crystal, space group, case, method, remark, result
CaSi10N14 (10-11) surface, P3m1, -, r²SCAN, may be polar, E_surf 2.0 J m⁻²
HfTi3O5, C2/m, -, r²SCAN+U, -, density 6.28 g/cm^3; energy above the convex hull of competing phases 85 meV per atom; D(EF) 0.09 per eV per atom
Ca3ZrO5, Pm, -, r²SCAN, -, E_form -3.4 eV atom⁻¹
BiGaO3, P31, -, HSE06, -, calculated band gap 4.5 eV
Mn18Be8AlSi27, P4mm, -, r²SCAN, -, modulus of elasticity in shear 171 GPa; Young's modulus E 406 GPa
LiCa2Mn2P3, Cmcm, -, r²SCAN, -, E(lowest collinear) − E(spin spiral) 15.5 meV per magnetic atom; spin-spiral twist rate q 244 ° per nm; modulation period of the spiral spin structure 15 angstrom; deviation from collinearity of the nearest mutually rotated spins in the spin spiral 48 deg
AgNiFeHfO5, Pmn21, -, r²SCAN+U, -, density 7.22 g/cm^3
SbAs, Pbam, -, r²SCAN+rVV10, -, modulus of elasticity in shear 16 GPa; Young's modulus E 41 GPa
ZrSe4, C2/c, -, r²SCAN+rVV10, -, cell volume per atom 27 Å^3/atom
RbPO3, P21/c, -, an optimally tuned hybrid (PBE-based), -, tuned fraction of short-range exact exchange 37.3 %; ⟨r²⟩ − ⟨r⟩² of the Wannier function used for tuning 1.22 Å²
Co2Pd7Te6, C2, "double counting: fixed, bands: r2scan, kelvin: 600", "r²SCAN+DMFT at 600 K with a fixed double counting, paramagnetic", -, maximum persistent local magnetic moment along one axis in the paramagnetic state (DMFT) 0.82 μ_B; largest DMFT instantaneous on-site magnetic moment (z component) 1.60 μ_B
Nb2MoO6, P-1, -, r²SCAN, -, density 6.38 g/cm^3; energy above the convex hull of competing phases 119 meV per atom; cohesive energy of the solid 6.43 eV atom⁻¹
Ti5VCrBi, R3m, -, PBEsol, -, density 7.12 g/cm^3; energy above the convex hull of competing phases 152 meV per atom; D(EF) 1.21 per eV per atom
GeTcO4, I41md, -, HSE06, -, net magnetization 0.0 μB/atom
LiRh2O4, Fd-3m, -, PBEsol, -, density 6.06 g/cm^3; energy above the convex hull of competing phases 13 meV per atom; D(EF) 0.85 per eV per atom
Cu2Hf2O5, C2/c, -, r²SCAN, -, density 7.78 g/cm^3; energy above the convex hull of competing phases 67 meV per atom; cohesive energy of the solid 6.50 eV atom⁻¹
NiCrF6, R-3, -, HSE06, -, calculated direct band gap 2.36 eV
Ca4AuSb3, Pnma, -, r²SCAN, -, net magnetization 0.0 μB/atom
ordered Mg0.8Cd0.2S, I-4m2, -, r²SCAN, -, E_form -1.5 eV atom⁻¹
Y2CoSe2F4, Pm, -, r²SCAN+rVV10, -, calculated direct band gap 0.76 eV
Zr3N, P6322, -, r²SCAN, -, density 6.52 g/cm^3; cohesive energy of the solid 6.50 eV atom⁻¹; D(EF) 0.385 per eV per atom
Na3Li2Fe3Zr2Ti2O15, P321, -, HSE06, -, net magnetization 0.0 μB/atom
Ti2Nb3C, P-1, -, r²SCAN, -, E_form -0.4 eV atom⁻¹
BeInAlSiN4 (230) surface, Pc, -, r²SCAN, may be polar, E_surf 2.0 J m⁻²